Relaxed structures from a DFT study of Ni substituting for Sc at the Σ3 (112)[1-10] symmetric tilt grain boundary in L12 Al3Sc

They can include metastable forms and reference structures, such as a clean host or a free molecule. Learned potentials proposed many of the starting structures, and made any amorphous part.

A periodic cell (Al180NiSc59), relaxed in r2SCAN with the first 40 atoms held:
240
Lattice="11.5587 7.0782 0 -11.5587 7.0782 0 0 0 25.6101" pbc="T T T"
Sc 0 2.244 0.125
Sc 0 9.322 0.125
Al -7.167 4.613 0.354
Al -4.392 4.613 0.354
Al 4.392 4.613 0.354
Al 7.167 4.613 0.354
Al -1.486 4.699 0.416
Al 1.485 4.699 0.416
Al -1.486 11.777 0.416
Al 1.485 11.777 0.416
Sc -2.957 2.21 0.86
Sc 2.957 2.21 0.86
Al -5.78 9.195 0.866
Al 5.779 9.195 0.866
Sc -2.957 9.288 0.86
Sc 2.957 9.288 0.86
Al -10.169 7.025 1.826
Al -1.39 7.025 1.826
Al 1.39 7.025 1.826
Al 10.169 7.025 1.826
Al -7.186 6.944 1.862
Al -4.374 6.944 1.862
Al 4.373 6.943 1.862
Al 7.185 6.943 1.862
Al -5.78 4.835 23.697
Sc -2.883 4.805 23.654
Sc 2.883 4.805 23.654
Al 5.779 4.835 23.697
Sc -2.883 11.883 23.654
Sc 2.883 11.883 23.654
Al 0 4.733 23.753
Al 0 11.811 23.753
Al -9.997 7.127 24.718
Al -1.562 7.127 24.718
Al 1.562 7.127 24.718
Al 9.997 7.127 24.718
Al -7.208 7.172 24.718
Al -4.351 7.172 24.718
Al 4.351 7.172 24.718
Al 7.208 7.172 24.718
Al -2.899 4.578 2.75
Al 2.902 4.576 2.747
Al -2.899 11.655 2.748
Sc -5.779 4.57 2.785
Sc 0.001 4.622 2.784
Sc 5.781 4.566 2.782
Sc 0.002 11.699 2.785
Al 2.902 11.657 2.75
Al -1.421 2.225 3.413
Al 1.425 2.225 3.415
Al -1.422 9.302 3.414
Al 1.423 9.306 3.414
Al -7.22 9.283 3.479
Al -4.336 9.284 3.48
Al 4.336 9.285 3.473
Al 7.225 9.286 3.474
Sc -8.671 6.975 4.369
Al -5.778 6.971 4.368
Sc -2.884 6.977 4.369
Al -0.001 6.992 4.357
Sc 2.883 6.975 4.361
Al 5.781 6.972 4.357
Sc 8.679 6.975 4.362
Al 0.005 14.069 4.358
Al -7.222 4.627 5.244
Al -4.332 4.628 5.241
Al -1.443 4.633 5.233
Al 1.447 4.63 5.229
Al 4.335 4.62 5.234
Al 7.229 4.619 5.232
Al -1.442 11.71 5.231
Al 1.448 11.711 5.234
Al -2.876 2.268 5.992
Sc 0.007 2.269 5.988
Al 2.888 2.263 6.009
Sc -5.777 9.327 6.019
Al -2.884 9.34 6.008
Sc -0.003 9.347 5.988
Al 2.882 9.348 5.994
Sc 5.782 9.331 6.003
Al -10.109 6.985 6.888
Al -7.225 6.972 6.888
Al -4.33 6.973 6.887
Al -1.443 6.984 6.885
Al 1.438 6.983 6.875
Al 4.327 6.972 6.859
Al 7.236 6.972 6.859
Al 10.128 6.983 6.877
Al -5.776 4.616 7.778
Sc -2.89 4.629 7.78
Al 0.003 4.632 7.758
Sc 2.895 4.628 7.762
Al 5.782 4.611 7.761
Sc -2.889 11.706 7.764
Al 0.004 11.713 7.759
Sc 2.899 11.709 7.786
Al -1.423 2.263 8.49
Al 1.449 2.267 8.511
Al -7.225 9.328 8.518
Al -4.333 9.327 8.519
Al -1.442 9.344 8.511
Al 1.43 9.342 8.489
Al 4.329 9.319 8.474
Al 7.233 9.319 8.474
Sc 5.781 6.98 9.324
Al -8.644 6.988 9.419
Sc -5.78 6.988 9.389
Al -2.906 6.985 9.413
Sc -0.003 6.999 9.413
Al 2.902 6.973 9.383
Al 8.662 6.973 9.382
Sc 0.013 14.079 9.419
Al -1.493 4.711 10.383
Al 1.506 4.715 10.381
Al 4.368 4.688 10.439
Al 7.197 4.689 10.443
Al -1.499 11.793 10.383
Al 1.498 11.793 10.383
Al -4.355 4.692 10.515
Al -7.199 4.706 10.553
Sc -2.886 2.292 10.855
Sc 2.908 2.313 10.924
Al 5.778 9.342 10.893
Sc -2.902 9.387 10.919
Sc 2.886 9.373 10.856
Al 0.006 2.363 10.96
Al -5.779 9.371 11.015
Al -0.003 9.44 10.959
Al -9.983 7.048 11.936
Al -1.558 7.043 11.927
Al 4.347 7.006 11.9
Al 7.212 7.008 11.896
Al 1.547 7.055 11.91
Al 10.014 7.052 11.91
Al -7.189 7.047 12.002
Al -4.347 7.02 11.95
Sc 0.007 4.826 12.924
Sc 0.005 11.91 12.922
Al -1.484 2.375 13.226
Al 1.495 9.47 13.232
Al 7.163 9.542 13.169
Al 4.389 9.553 13.168
Al 1.467 2.374 13.262
Al -1.468 9.447 13.258
Al -4.443 9.588 13.349
Al -7.074 9.623 13.389
Sc 2.937 4.886 13.605
Al 5.775 5.003 13.594
Sc -2.933 11.97 13.595
Sc -2.943 4.851 13.659
Al -5.777 4.956 13.68
Sc 2.964 11.965 13.679
Al -10.186 7.131 14.642
Al -1.369 7.11 14.634
Al 1.4 7.129 14.628
Al 10.161 7.119 14.629
Al -4.317 7.137 14.661
Al 4.365 7.199 14.656
Al 7.184 7.19 14.653
Al -7.122 7.281 14.742
Sc -0.028 2.44 15.597
Al -2.912 2.487 15.553
Al 2.917 2.482 15.558
Sc 0.014 9.518 15.598
Al -2.894 9.562 15.558
Al 2.906 9.576 15.557
Sc 5.775 9.561 15.592
Ni -5.297 9.039 15.686
Al 7.135 4.721 16.157
Al -1.422 4.833 16.22
Al 1.433 4.831 16.183
Al 4.374 4.766 16.177
Al -1.449 11.903 16.19
Al 1.422 11.92 16.209
Al -4.334 4.844 16.28
Al -7.213 4.871 16.276
Al 5.771 7.14 17.132
Sc 8.658 7.155 17.144
Al -0.015 0.079 17.158
Al 0.006 7.15 17.156
Sc -8.699 7.152 17.17
Al -5.777 7.17 17.156
Sc -2.872 7.156 17.163
Sc 2.887 7.165 17.151
Al -7.167 9.525 17.886
Al -1.453 2.436 18.033
Al 1.454 2.429 18.019
Al -4.363 9.524 17.961
Al -1.453 9.511 18.019
Al 1.449 9.515 18.032
Al 4.333 9.522 18.034
Al 7.223 9.518 18.033
Al -2.904 11.859 18.749
Sc -5.776 4.821 18.806
Al -2.874 4.799 18.79
Sc 0.023 4.794 18.765
Al 2.902 4.785 18.756
Sc 5.776 4.832 18.784
Sc -0.016 11.878 18.764
Al 2.881 11.88 18.788
Al -7.227 7.202 19.637
Al -4.327 7.192 19.646
Al 4.327 7.18 19.648
Al 7.227 7.177 19.647
Al -10.123 7.177 19.671
Al -1.433 7.17 19.669
Al 1.445 7.168 19.668
Al 10.111 7.173 19.665
Al -0.003 2.445 20.546
Al -0.001 9.525 20.549
Al -5.782 9.55 20.489
Sc -2.901 2.452 20.566
Sc 2.892 2.457 20.555
Sc -2.895 9.531 20.552
Sc 2.894 9.534 20.566
Al 5.777 9.552 20.555
Al -4.33 4.849 21.276
Al -1.427 4.819 21.281
Al 1.436 4.821 21.277
Al 4.33 4.839 21.267
Al 7.228 4.838 21.264
Al -7.229 4.852 21.276
Al -1.438 11.898 21.276
Al 1.428 11.903 21.281
Sc -5.78 7.211 22.118
Sc 5.778 7.194 22.13
Sc -0.001 0.09 22.207
Al -8.657 7.2 22.187
Al -2.903 7.199 22.185
Sc 0.001 7.168 22.21
Al 2.903 7.193 22.184
Al 8.654 7.192 22.183
Al -1.493 2.38 23.172
Al 1.49 2.381 23.173
Al -1.493 9.46 23.172
Al 1.492 9.459 23.174
Al -7.203 9.493 23.281
Al -4.36 9.494 23.274
Al 4.359 9.491 23.275
Al 7.197 9.491 23.276

A periodic cell (Al180NiSc59), relaxed in r2SCAN with the first 40 atoms held:
240
Lattice="11.5587 7.0782 0 -11.5587 7.0782 0 0 0 25.6101" pbc="T T T"
Sc 0 2.244 0.125
Sc 0 9.322 0.125
Al -7.167 4.613 0.354
Al -4.392 4.613 0.354
Al 4.392 4.613 0.354
Al 7.167 4.613 0.354
Al -1.486 4.699 0.416
Al 1.485 4.699 0.416
Al -1.486 11.777 0.416
Al 1.485 11.777 0.416
Sc -2.957 2.21 0.86
Sc 2.957 2.21 0.86
Al -5.78 9.195 0.866
Al 5.779 9.195 0.866
Sc -2.957 9.288 0.86
Sc 2.957 9.288 0.86
Al -10.169 7.025 1.826
Al -1.39 7.025 1.826
Al 1.39 7.025 1.826
Al 10.169 7.025 1.826
Al -7.186 6.944 1.862
Al -4.374 6.944 1.862
Al 4.373 6.943 1.862
Al 7.185 6.943 1.862
Al -5.78 4.835 23.697
Sc -2.883 4.805 23.654
Sc 2.883 4.805 23.654
Al 5.779 4.835 23.697
Sc -2.883 11.883 23.654
Sc 2.883 11.883 23.654
Al 0 4.733 23.753
Al 0 11.811 23.753
Al -9.997 7.127 24.718
Al -1.562 7.127 24.718
Al 1.562 7.127 24.718
Al 9.997 7.127 24.718
Al -7.208 7.172 24.718
Al -4.351 7.172 24.718
Al 4.351 7.172 24.718
Al 7.208 7.172 24.718
Al -2.901 4.573 2.746
Al 2.899 4.57 2.744
Al -2.901 11.649 2.741
Al 2.901 11.65 2.745
Sc -5.781 4.563 2.778
Sc 0 4.616 2.779
Sc 5.777 4.561 2.774
Sc 0.001 11.694 2.776
Al -1.424 2.221 3.407
Al 1.421 2.221 3.411
Al -1.424 9.297 3.408
Al 1.421 9.3 3.412
Al -7.226 9.278 3.471
Al -4.337 9.279 3.47
Al 4.333 9.279 3.47
Al 7.221 9.281 3.47
Sc -8.676 6.965 4.358
Al -5.783 6.96 4.355
Sc -2.886 6.966 4.36
Al -0.003 6.982 4.352
Sc 2.879 6.965 4.354
Al 5.776 6.962 4.351
Sc 8.675 6.968 4.35
Al 0 14.061 4.35
Al -7.228 4.612 5.232
Al -4.335 4.612 5.229
Al -1.447 4.622 5.225
Al 1.44 4.621 5.223
Al 4.327 4.608 5.221
Al 7.222 4.611 5.213
Al -1.444 11.7 5.212
Al 1.445 11.699 5.223
Al -2.884 2.256 5.984
Sc -0.003 2.257 5.977
Al 2.878 2.251 5.992
Sc -5.783 9.314 5.999
Al -2.885 9.327 5.982
Sc -0.005 9.336 5.978
Al 2.875 9.333 5.989
Sc 5.774 9.316 5.998
Al 7.229 6.96 6.843
Al -10.122 6.966 6.873
Al -7.238 6.952 6.865
Al -4.334 6.95 6.862
Al -1.442 6.965 6.873
Al 1.433 6.967 6.871
Al 4.318 6.954 6.851
Al 10.119 6.971 6.86
Al 5.771 4.595 7.725
Sc -2.893 11.687 7.719
Al -0.002 11.7 7.743
Al -5.785 4.588 7.756
Sc -2.898 4.61 7.769
Al -0.005 4.615 7.754
Sc 2.885 4.608 7.76
Sc 2.886 11.685 7.774
Al -1.437 2.242 8.48
Al 1.431 2.241 8.486
Al -7.234 9.298 8.478
Al -4.341 9.306 8.469
Al -1.434 9.328 8.478
Al 1.424 9.323 8.486
Al 4.321 9.3 8.473
Al 7.224 9.299 8.47
Sc -5.785 6.946 9.341
Sc 5.768 6.953 9.313
Al -8.666 6.948 9.396
Al 8.649 6.948 9.355
Al -2.908 6.953 9.392
Sc -0.007 6.981 9.412
Al 2.894 6.952 9.383
Sc -0.01 14.059 9.407
Al 7.176 4.637 10.322
Al -1.517 11.771 10.343
Al -1.507 4.697 10.394
Al 1.487 4.689 10.374
Al 1.468 11.766 10.404
Al -7.204 4.656 10.488
Al -4.364 4.662 10.501
Al 4.351 4.657 10.463
Sc -2.896 9.361 10.835
Sc -2.892 2.248 10.852
Sc 2.888 2.27 10.864
Al -5.772 9.306 10.903
Sc 2.876 9.347 10.854
Al 5.778 9.313 10.896
Al -0.007 2.343 10.951
Al -0.023 9.42 10.967
Al 7.218 6.884 11.889
Al -10.015 7.015 11.927
Al -7.214 6.982 11.921
Al -4.355 7.009 11.924
Al 1.558 7.031 11.916
Al 4.369 6.974 11.907
Al 9.909 6.962 11.922
Al -1.559 7.055 11.926
Ni -3.082 11.8 12.383
Sc 0 4.83 12.939
Sc -0.122 11.925 12.977
Al -1.48 2.329 13.226
Al 1.487 2.37 13.229
Al 1.459 9.478 13.224
Al 4.396 9.538 13.165
Al 7.176 9.462 13.171
Al -7.104 9.552 13.164
Al -1.58 9.559 13.243
Al -4.307 9.74 13.177
Sc 3.014 4.874 13.644
Sc -2.967 4.857 13.656
Al -5.78 4.954 13.668
Al 6.012 4.99 13.663
Sc 2.946 11.945 13.66
Al -10.209 7.119 14.629
Al -1.402 7.141 14.628
Al 1.394 7.131 14.622
Al 10.127 7.08 14.633
Al -4.345 7.249 14.65
Al 4.457 7.195 14.645
Al -7.171 7.216 14.659
Al 7.276 7.164 14.689
Al -2.888 2.492 15.55
Al 2.925 2.519 15.543
Al 2.903 9.582 15.543
Sc 0.017 2.468 15.591
Sc 0.002 9.52 15.596
Sc -5.767 9.584 15.605
Al -2.894 9.598 15.59
Sc 5.785 9.593 15.589
Al -1.41 4.858 16.197
Al 1.442 4.86 16.205
Al -1.444 11.917 16.173
Al 1.402 11.927 16.203
Al -7.223 4.874 16.271
Al -4.334 4.877 16.264
Al 4.377 4.873 16.277
Al 7.276 4.863 16.256
Sc -8.677 7.188 17.147
Sc 2.909 7.183 17.14
Al 0 0.088 17.155
Al -5.771 7.186 17.154
Sc -2.877 7.176 17.172
Al 0.009 7.161 17.152
Al 5.807 7.188 17.162
Sc 8.692 7.192 17.196
Al -1.433 2.456 18.029
Al 1.456 2.455 18.031
Al -7.22 9.545 18.039
Al -4.332 9.535 18.049
Al -1.432 9.523 18.038
Al 1.453 9.529 18.026
Al 4.337 9.541 18.03
Al 7.232 9.543 18.035
Sc -5.773 4.838 18.8
Al -2.875 4.819 18.794
Sc 0.005 4.817 18.777
Al 2.889 4.824 18.786
Sc 5.785 4.837 18.816
Al -2.872 11.894 18.794
Sc 0.011 11.893 18.79
Al 2.887 11.902 18.789
Al -10.112 7.189 19.673
Al -7.229 7.2 19.664
Al -4.324 7.2 19.671
Al -1.431 7.187 19.678
Al 1.449 7.184 19.67
Al 4.331 7.202 19.662
Al 7.234 7.2 19.672
Al 10.131 7.186 19.682
Sc -2.888 2.466 20.568
Al 0.007 2.459 20.556
Sc 2.899 2.471 20.573
Sc -2.888 9.545 20.571
Al 0.006 9.533 20.557
Sc 2.895 9.548 20.57
Al -5.776 9.561 20.563
Al 5.782 9.564 20.559
Al -1.427 4.832 21.285
Al 1.436 4.835 21.282
Al -7.227 4.858 21.276
Al -4.327 4.856 21.275
Al 4.332 4.859 21.279
Al 7.234 4.857 21.279
Al -1.427 11.908 21.288
Al 1.436 11.912 21.285
Sc -5.778 7.205 22.145
Sc 5.782 7.206 22.143
Sc 0.003 0.096 22.213
Al -8.654 7.203 22.19
Al -2.9 7.202 22.189
Sc 0.005 7.173 22.214
Al 2.906 7.202 22.188
Al 8.659 7.203 22.192
Al -1.492 2.384 23.179
Al 1.494 2.382 23.179
Al -1.492 9.461 23.177
Al 1.495 9.461 23.178
Al -7.2 9.494 23.29
Al -4.358 9.494 23.285
Al 4.36 9.494 23.289
Al 7.199 9.495 23.289

A periodic cell (Al180NiSc59), relaxed in r2SCAN with the first 40 atoms held:
240
Lattice="11.5587 7.0782 0 -11.5587 7.0782 0 0 0 25.6101" pbc="T T T"
Sc 0 2.244 0.125
Sc 0 9.322 0.125
Al -7.167 4.613 0.354
Al -4.392 4.613 0.354
Al 4.392 4.613 0.354
Al 7.167 4.613 0.354
Al -1.486 4.699 0.416
Al 1.485 4.699 0.416
Al -1.486 11.777 0.416
Al 1.485 11.777 0.416
Sc -2.957 2.21 0.86
Sc 2.957 2.21 0.86
Al -5.78 9.195 0.866
Al 5.779 9.195 0.866
Sc -2.957 9.288 0.86
Sc 2.957 9.288 0.86
Al -10.169 7.025 1.826
Al -1.39 7.025 1.826
Al 1.39 7.025 1.826
Al 10.169 7.025 1.826
Al -7.186 6.944 1.862
Al -4.374 6.944 1.862
Al 4.373 6.943 1.862
Al 7.185 6.943 1.862
Al -5.78 4.835 23.697
Sc -2.883 4.805 23.654
Sc 2.883 4.805 23.654
Al 5.779 4.835 23.697
Sc -2.883 11.883 23.654
Sc 2.883 11.883 23.654
Al 0 4.733 23.753
Al 0 11.811 23.753
Al -9.997 7.127 24.718
Al -1.562 7.127 24.718
Al 1.562 7.127 24.718
Al 9.997 7.127 24.718
Al -7.208 7.172 24.718
Al -4.351 7.172 24.718
Al 4.351 7.172 24.718
Al 7.208 7.172 24.718
Al -2.897 4.578 2.744
Al 2.899 11.654 2.743
Sc -5.779 4.565 2.781
Sc 0.006 4.62 2.779
Al 2.906 4.572 2.751
Sc 5.78 4.577 2.806
Al -2.904 11.652 2.751
Sc -0.004 11.698 2.78
Al -1.421 2.223 3.408
Al 1.423 2.223 3.411
Al -1.422 9.299 3.41
Al 1.422 9.303 3.409
Al -7.219 9.285 3.475
Al -4.338 9.287 3.477
Al 4.332 9.283 3.467
Al 7.228 9.284 3.469
Sc -8.673 6.974 4.359
Al -5.779 6.973 4.356
Sc -2.883 6.974 4.361
Al 0.002 6.985 4.357
Sc 2.884 6.972 4.351
Al 5.78 6.974 4.372
Sc 8.677 6.973 4.354
Al 0 14.062 4.356
Al -7.227 4.626 5.228
Al -4.328 4.625 5.227
Al -1.44 4.626 5.222
Al 1.45 4.627 5.229
Al -1.447 11.706 5.229
Al 1.444 11.703 5.22
Al 4.343 4.641 5.269
Al 7.22 4.641 5.267
Al -2.892 2.26 5.986
Sc -0.011 2.252 5.982
Al 2.888 2.263 5.998
Sc -5.778 9.341 6.016
Al -2.885 9.34 5.997
Sc 0.013 9.331 5.983
Al 2.894 9.34 5.987
Sc 5.78 9.345 5.971
Al -10.126 6.967 6.868
Al -7.23 6.961 6.861
Al -4.325 6.963 6.861
Al -1.43 6.969 6.869
Al 1.47 6.964 6.878
Al 4.381 6.974 6.921
Al 7.18 6.975 6.921
Al 10.092 6.966 6.879
Al -5.778 4.58 7.745
Sc -2.889 4.617 7.758
Al 0.01 4.619 7.751
Sc 2.891 4.601 7.768
Sc -2.888 11.68 7.766
Al -0.006 11.696 7.75
Sc 2.89 11.695 7.757
Al 5.782 4.724 7.925
Al -1.447 2.243 8.473
Al 1.432 2.237 8.477
Al -7.223 9.306 8.48
Al -4.332 9.306 8.48
Al -1.43 9.314 8.476
Al 1.45 9.324 8.473
Al 4.359 9.275 8.461
Al 7.198 9.271 8.463
Sc -5.779 6.923 9.33
Al -8.657 6.947 9.379
Al -2.9 6.949 9.379
Al 3.088 6.942 9.403
Al 8.475 6.944 9.402
Sc 0.028 6.981 9.402
Sc -0.026 14.058 9.401
Ni 5.781 6.447 9.937
Al -1.493 4.699 10.352
Al 1.522 4.7 10.365
Al -1.519 11.779 10.366
Al 1.498 11.778 10.354
Al -7.189 4.629 10.487
Al -4.366 4.632 10.488
Al 4.352 4.612 10.558
Al 7.208 4.613 10.56
Sc -2.86 2.283 10.839
Sc 2.875 2.256 10.848
Al 5.779 9.028 10.781
Sc -2.872 9.335 10.847
Sc 2.863 9.359 10.84
Al -0.001 2.342 10.933
Al -5.779 9.276 10.894
Al 0.002 9.421 10.933
Al 4.348 6.943 11.928
Al 7.211 6.945 11.927
Al -10.003 7.016 11.899
Al -7.214 6.971 11.906
Al -4.343 6.97 11.904
Al -1.557 7.015 11.899
Al 1.589 7.014 11.894
Al 9.971 7.013 11.894
Sc 0.004 4.814 12.892
Sc -0.001 11.893 12.893
Al 4.414 9.511 13.106
Al 7.146 9.511 13.105
Al -1.48 2.355 13.211
Al 1.48 2.36 13.215
Al -1.476 9.436 13.214
Al 1.483 9.434 13.212
Al -7.167 9.523 13.154
Al -4.39 9.522 13.153
Sc -2.965 4.834 13.634
Al -5.78 4.938 13.639
Sc 2.964 11.913 13.635
Sc 2.959 4.848 13.653
Al 5.78 4.935 13.692
Sc -2.959 11.927 13.65
Al -10.174 7.106 14.614
Al -1.385 7.106 14.614
Al 1.393 7.112 14.617
Al 10.168 7.113 14.617
Al -7.184 7.191 14.654
Al -4.373 7.19 14.653
Al 4.377 7.201 14.661
Al 7.184 7.201 14.662
Al -2.905 2.485 15.53
Al 2.899 2.489 15.542
Al -2.9 9.567 15.54
Al 2.904 9.563 15.532
Sc -0.002 2.443 15.576
Sc 0.002 9.522 15.576
Sc -5.779 9.575 15.577
Sc 5.78 9.58 15.556
Al -1.427 4.837 16.204
Al 1.422 4.843 16.206
Al -1.421 11.92 16.206
Al 1.427 11.917 16.203
Al -7.224 4.857 16.259
Al -4.335 4.858 16.258
Al 4.334 4.86 16.273
Al 7.226 4.861 16.272
Al 0 0.08 17.147
Al -5.779 7.178 17.149
Sc -2.885 7.175 17.15
Al -0.001 7.158 17.147
Sc -8.675 7.174 17.151
Sc 2.882 7.175 17.155
Al 5.78 7.183 17.151
Sc 8.676 7.177 17.154
Al -1.448 2.446 18.018
Al 1.443 2.443 18.02
Al -7.228 9.534 18.026
Al -4.333 9.534 18.026
Al -1.445 9.523 18.019
Al 1.447 9.524 18.019
Al 4.331 9.535 18.019
Al 7.225 9.534 18.02
Sc -5.78 4.831 18.793
Al -2.882 4.813 18.784
Sc 0 4.81 18.775
Al 2.881 4.815 18.788
Sc 5.779 4.832 18.8
Al -2.881 11.892 18.788
Sc 0.001 11.889 18.775
Al 2.881 11.892 18.784
Al -10.12 7.181 19.668
Al -7.232 7.193 19.658
Al -4.327 7.193 19.657
Al -1.44 7.181 19.667
Al 1.438 7.181 19.669
Al 4.326 7.195 19.659
Al 7.232 7.195 19.658
Al 10.119 7.183 19.668
Al -0.002 2.453 20.547
Al 0 9.532 20.547
Al 5.779 9.56 20.546
Sc -2.895 2.463 20.563
Sc 2.892 2.463 20.563
Sc -2.894 9.541 20.562
Sc 2.893 9.541 20.563
Al -5.78 9.56 20.552
Al -1.433 4.828 21.281
Al 1.431 4.829 21.281
Al -7.229 4.854 21.274
Al -4.329 4.853 21.272
Al 4.329 4.854 21.276
Al 7.231 4.854 21.273
Al -1.432 11.906 21.281
Al 1.431 11.907 21.281
Sc -5.779 7.205 22.138
Sc 5.78 7.206 22.138
Sc -0.001 0.094 22.209
Al -8.656 7.2 22.186
Al -2.903 7.2 22.186
Sc 0.001 7.172 22.207
Al 2.902 7.2 22.186
Al 8.656 7.2 22.186
Al -1.494 2.382 23.175
Al 1.493 2.382 23.175
Al -1.493 9.46 23.174
Al 1.492 9.46 23.174
Al -7.201 9.493 23.28
Al -4.36 9.495 23.28
Al 4.357 9.493 23.287
Al 7.198 9.495 23.285
